Simulation summary

Formula; Space group; System; Method; Lowest zone-center optical phonon frequency (negative if imaginary) [cm⁻¹]
InGaSe2; P3m1; at 2 GPa; HSE06+D3; 22.49